{"compound": "Cd₂SSe", "space_group": "Cm", "method": "r2SCAN meta-GGA", "energy relative to the Cm ordering with 44% unlike pairs [meV/atom]": 1.301}